* β-Ga2O3, osmium substituting for gallium (Os_Ga), charge +2, spin 3/2, on the Ga site with 6 O at a mean 2.00 Å, about Cs symmetry, nucleus: Ga with 4 O at 1.81 to 1.93 Å, 3.47 Å from the atom with the most spin, mean of 2 alike: DD-PBE0 on HSE06 geometries (remark: the isotropic part lacks core polarization) isotropic hyperfine parameter a(⁶⁹Ga) 7.18 MHz, ⁶⁹Ga anisotropic hyperfine parameter b (A∥ = a + 2b) 0.95 MHz
* hexagonal GaN, fluorine–zinc defect pair (F_N–Zn_Ga), charge 0, spin 1/2, about C1 symmetry, nucleus: Ga with 4 N at 1.94 to 1.95 Å, 3.16 Å from the atom with the most spin: DD-PBE0 on HSE06 geometries (remark: this charge is never the stable one; the isotropic part lacks core polarization) isotropic hyperfine parameter a(⁶⁹Ga) 79.9 MHz, ⁶⁹Ga anisotropic hyperfine parameter b (A∥ = a + 2b) 3.22 MHz
* 3C-GaP, palladium substituting for gallium (Pd_Ga), charge 0, spin 3/2, about Td symmetry, nucleus: Ga with 4 P at 2.36 Å, 7.7 Å from the atom with the most spin, mean of 12 alike: PBEsol on HSE06 geometries (remark: the ground state is unsure; the isotropic part lacks core polarization) isotropic hyperfine parameter a(⁶⁹Ga) 4.64 MHz, ⁶⁹Ga anisotropic hyperfine parameter b (A∥ = a + 2b) 0.55 MHz
* zinc blende GaAs (F-43m), gallium–gallium defect pair (Ga_As–Ga_As), charge 0, spin 1, about Cs symmetry, nucleus: Ga with 4 As at 2.45 to 2.47 Å, 6.13 Å from the atom with the most spin: PBEsol on HSE06 geometries (remark: the ground state is unsure; not a gapped ground state in this method; the isotropic part lacks core polarization) isotropic hyperfine parameter a(⁶⁹Ga) 28.1 MHz, ⁶⁹Ga anisotropic hyperfine parameter b (A∥ = a + 2b) 5.43 MHz